Calculated properties

[DFT (PBEsol)] cubic Ca6Sn2NF (Fm-3m), neutral Ca vacancy defect, 30-atom host supercell: theoretical gap between filled and empty levels = 0.000 eV
[HISS] wolframite-type GaTaO4 (P2/c), Rh atom occupying a Ta lattice site, 1 in every 4 substituted: theoretical gap between filled and empty levels = 2.204 eV, net spin moment of the cell = 2 μB, largest spin moment on one atom = 0.744 μB